Within r2SCAN, YNiB4 [Cmmm] is found to have a net magnetization of 0.0 μB per atom.

tetragonal CuHf$_{2}$Sb$_{3}$ [P-4m2] was studied in PBE, where its net magnetization equals 0.0 μB per atom.

Within r²SCAN+rVV10, ScAu2 [I4/mmm] is found to have a net magnetization of 0.0 μB per atom.

Within r²SCAN+rVV10, RbBiO2 [C2/c] is found to have a net magnetization of 0.0 μB per atom.

cubic Al$_{2}$Ni$_{6}$Dy$_{3}$ [Im-3m] was studied in r2SCAN (remark: 4f moments left out), where its net magnetization equals 0.0 μB per atom.

Ni3Sn-type Ni$_{3}$Zr was studied in r2SCAN, where its net magnetization equals 0.0 μB per atom.

Within r2SCAN, triclinic SnRb$_{2}$TeO$_{6}$ [P-1] is found to have a net magnetization of 0.0 μB per atom.

Within r2SCAN, CsBi2F7 [Pmmn] is found to have a net magnetization of 0.0 μB per atom.

Within r2SCAN, tetragonal AgKO [I4/mmm] is found to have a net magnetization of 0.0 μB per atom.

hexagonal Os$_{3}$LuB$_{2}$ [P6/mmm] was studied in r2SCAN, where its net magnetization equals 0.0 μB per atom.

Within r2SCAN, trigonal Be$_{3}$Li$_{2}$SiN$_{4}$ [P-3m1] is found to have a net magnetization of 0.0 μB per atom.

Within PBEsol, hexagonal Rh$_{3}$Tc$_{3}$CaP$_{4}$ [P-6m2] is found to have a net magnetization of 0.0 μB per atom.